{"compound": "rhombohedral NaLiGeTeO₆", "space_group": "R3", "method": "PBEsol", "formation energy per atom [eV/atom]": -1.67}